rhombohedral As3Ga2In3Sb2 [R3m], (11-20) slab, 8.6 Å thick film
functional: HSE06
electron affinity: 3.7 eV

tetragonal CsO4Re [I41/amd], (001) slab, 11.0 Å thick film
functional: r2SCAN
electron affinity: 3.2 eV

rhombohedral AgCl2Li [R3m], (11-20) slab, 8.0 Å thick film
functional: HSE06
electron affinity: 3.2 eV

tetragonal HfO4Sn [I41md], (110) slab, 9.6 Å thick film
functional: HSE06@PBE
electron affinity: 5.0 eV

InSb-I, (110) slab, 9.4 Å thick film
functional: revPBE
electron affinity: 3.7 eV
observed: electron affinity = 4.59 eV (single crystal, (110) face, photoelectric threshold minus gap)

monoclinic Cd3Te4Zn [Cm], (010) slab, 9.0 Å thick film
functional: r2SCAN
electron affinity: 3.4 eV

trigonal Al2AsP [P3m1], (11-20) slab, 4.0 Å thick film
functional: PBE
electron affinity: 3.7 eV

trigonal MoSSe [P-3m1], two-dimensional (2D) nanosheet, layer number N = 1
functional: PBEsol
remark: doubtful
electron affinity: 3.6 eV